First-principles data

formula & symmetry & system & method & remark & result \\
\hline
Zr$_{3}$N$_{4}$ & R$\bar{3}$m, #166 & neutral Zr vacancy (VZr) (6-fold site), 28-site supercell & r2SCAN & doubtful: the moment doesn't fit the electron count, so bands are partly filled on this k-mesh & net μ$_{spin}$ per cell 3.08 μ_B; maximum spin magnetic moment on a single atom 0.301 μ_B \\
CuInSnTeSe$_{3}$ & P1, #1 & - & PBEsol & - & mixing enthalpy with respect to I$\bar{4}$ CuInSnTe$_{4}$ and I$\bar{4}$ CuInSnSe$_{4}$ 5.690 meV atom⁻¹ \\
Ba2Nb2O7 & C2/m & (110) surface, 12.4 Å film & r2SCAN+rVV10 & - & CBM depth below vacuum 1.70 eV \\
IrRh$_{3}$P$_{8}$ & P1, #1 & - & PBEsol & - & average electron effective mass 1.63 m0 \\
ordered In$_{1.5}$Al$_{1.5}$BN$_{4}$ & Cmm2, #35 & Sn incorporated on the In sublattice (SnIn) (site 2 of 2), substitution level 1/6 & LDA & doubtful & net μ$_{spin}$ per cell 0.496 μ_B; maximum spin magnetic moment on a single atom 0.063 μ_B \\
Rh$_{5}$Pt & P4/mmm, #123 & (110) surface, d$_{slab}$ = 3.8 Å & vdW-DF-cx & - & workfunction 5.16 eV \\
TiSnTe4 & Cmc21 & - & rev-vdW-DF2 & - & density of states within about 0.4 eV of the Fermi energy 0.315 states/eV per atom \\
Cs2AgVS4 & Fddd & (010) surface, 10.5 Å film & PBEsol & - & CBM depth below vacuum 3.84 eV \\